Computed values

Mg4Pd3 (R-3), palladium-site silver (Ag(Pd)), 1 of 12 replaced by HSE06 => substitution energy E_sub 1.3 eV